Au2TlP2 (Cmcm) by DFT (r2SCAN) -> average volume per atom 21.2 A^3/atom
NdNiPbSn (Cmcm) by DFT (r2SCAN) -> average volume per atom 23.8 A^3/atom
BaScGe (I4/mmm) by DFT (PBE) -> average volume per atom 30.7 A^3/atom
HfV2N (P4/nmm) by r2SCAN+rVV10 -> average volume per atom 12.9 A^3/atom
Pt7Rh2Te8 (R3m) by r2SCAN+rVV10 -> average volume per atom 22.0 A^3/atom
TiCuGe2 (P-3m1) by DFT (r2SCAN) -> average volume per atom 16.4 A^3/atom
Li3AgRe4O8F16 (Pmm2) by r2SCAN+rVV10 -> average volume per atom 12.9 A^3/atom
Ba2Ru2HgAs2 (P21/m) by r2SCAN+rVV10 -> average volume per atom 26.1 A^3/atom